DFT results

When α-quartz SiO2(0001) with 9.7 geminal silanols per nm², after replacing 0.7 OH per nm² by Cl (1.44 nm² cell) is calculated with rev-vdW-DF2//r2SCAN+rVV10, the shift of the vacuum level from the unmodified surface (against the potential deep in the slab) is -0.01 eV.